When B2Cl3I3 (space group Pm) is calculated with LDA (remark: doubtful), the hole conductivity effective mass (directional harmonic mean) is 1.745 mₑ.

We ran PBEsol+D3 on NaAlSe2 (space group R-3m) and found that its hole conductivity effective mass (directional harmonic mean) is 0.535 mₑ, its G_H is 37.47 GPa, its E_Hill is 91.32 GPa, its elastic stiffness constant C11 is 120.4 GPa and its elastic stiffness constant C12 is 31.09 GPa.

When MgSc2SiO6 (space group R-3) is calculated with r2SCAN+D3(BJ) (remark: doubtful), the hole conductivity effective mass (directional harmonic mean) is 1.112 mₑ.

When ZrPb2S5Se (space group P3m1) is calculated with r2SCAN+D3(BJ) (remark: doubtful: the gap is so narrow that the bands may be inverted), the hole conductivity effective mass (directional harmonic mean) is 0.603 mₑ.

We ran PBEsol on ordered SrSe2.5S0.5 (space group P1) and found that its hole conductivity effective mass (directional harmonic mean) is 0.196 mₑ, its G_H is 12.72 GPa, its E_Hill is 33.81 GPa, its largest normal-mode wavenumber at the simulation cell's Brillouin-zone center is 353.1 1/cm, its E_mix (ref. SrSe3 and SrS3, both Pc) is 21.93 meV per atom and its ν_H is 0.329.

We ran HSE06 on MnZn3Se4 (space group P-43m) and found that its hole conductivity effective mass (directional harmonic mean) is 0.432 mₑ and its highest spin magnetic moment among all atomic sites is 4.394 μB.

We ran r2SCAN on ordered Mg0.25Zn0.75Se0.75Te0.25 (space group P3m1) and found that its hole conductivity effective mass (directional harmonic mean) is 0.329 mₑ.

When Ga5NAs4 (space group I-4) is calculated with r2SCAN+SOC, the hole conductivity effective mass (directional harmonic mean) is 0.133 mₑ.